Simulation summary

PET-OMat-S (machine-learned potential) predicts that Al3Rh [P4/mmm] has a lowest zone-center optical phonon frequency (negative if imaginary) of 63.27 cm^-1.
CHGNet 0.3.0 (machine-learned potential) gives ZnSnPF [P4/mmm] a lowest zone-center optical phonon frequency (negative if imaginary) of -257.1 cm^-1.
MACE-MPA-0 (machine-learned potential) gives CrSi2 [Fm-3m] a lowest zone-center optical phonon frequency (negative if imaginary) of 281.9 cm^-1.
PBE+D3(BJ) gives ZrCl4 [P2/c] (-1.2% biaxial strain in the (010) plane) a lowest zone-center optical phonon frequency (negative if imaginary) of 45.29 cm^-1, a mean clamped-ion dielectric constant of 3.421 and a directionally averaged long-wavelength refractive index of 1.850.
PET-OMat-S (machine-learned potential) gives GaLiTe2 [R3m] (fixed LiInTe2 cell) a lowest zone-center optical phonon frequency (negative if imaginary) of 38.78 cm^-1.
PET-OMat-S (machine-learned potential) predicts that AlGa3 [I4/mmm] (4 GPa) has a lowest zone-center optical phonon frequency (negative if imaginary) of 82.51 cm^-1.
SevenNet-l3i5 (machine-learned potential) predicts that Cr3InN4 [Pm-3m] (remark: not the ground state) has a lowest zone-center optical phonon frequency (negative if imaginary) of -256.1 cm^-1.
LDA predicts that GePbC2 [P-6m2] has a lowest zone-center optical phonon frequency (negative if imaginary) of -269.0 cm^-1.